First-principles data

crystal	case	theory	remark	result
gaseous [Hf(nPr)4]2	-	PBE0-D3(BJ)	-	shortest Hf-C distance (centre to ligand) 2.210 Å; longest Hf-C distance (centre to ligand) 2.438 Å; intrinsic atomic orbital charge on the central Hf 1.34 e; Bader charge on the central Hf 2.26 e; distance between the two central atoms 3.139 Å
adsorbed rhenium cluster of 6 atoms on clean α-Al2O3(0001)	lowest form found, unreacted with the surface	DFT-PBEsol	the same calculation in r2SCAN+rVV10 missed its lab check; the flat form isn't level	binding energy per atom against isolated adatoms (positive if bound) 4.42 eV; energy to detach one atom as an isolated adatom 5.84 eV; energy per atom relative to the bulk metal 2.88 eV; binding energy per atom against free atoms (positive if bound) 5.91 eV; energy to split into adsorbed clusters of 4 and 2 atoms 5.98 eV; energy to split into adsorbed clusters of 3 and 3 atoms 6.61 eV